formula  symmetry  method  width of the photon-energy range with hyperbolic dispersion [eV]  mean imaginary part of the interband dielectric function from 800 to 2500 nm
La₂Pd₅Ga  #107  DFT (r2SCAN)  0.00  39
Sc₄GaSiN₂  #187  DFT (r2SCAN)  0.16  26
Mg₂Sn₃  #74  DFT (r2SCAN)  0.00  44
Ca₂LaZn₂  #63  DFT (r2SCAN)  0.00  44
LaRh₃  #166  DFT (r2SCAN)  0.00  54
RhPtZn₆  #25  DFT (r2SCAN)  0.00  32
NiPtSb  #11  DFT (r2SCAN)  0.00  25
ordered YTe₀.₂₅S₀.₇₅  #194  DFT (r2SCAN)  0.00  37
YPt2CuAl  I-4m2  DFT (r2SCAN)  0.00  44
LuRhIn5  P4/mmm  DFT (r2SCAN)  0.00  31
LaY₅Au₄  #123  DFT (r2SCAN)  0.00  38
Nb₁₄WPt  #65  DFT (r2SCAN)  0.00  53
ordered BiSb₀.₅As₀.₅  #166  r2SCAN+rVV10  0.00  211
Mo₂RuPd  #139  DFT (r2SCAN)  0.00  45
Sc₄NiRh₃  #123  DFT (r2SCAN)  0.00  35
Sr₂Pd₄AuGa₃  #115  DFT (r2SCAN)  0.00  37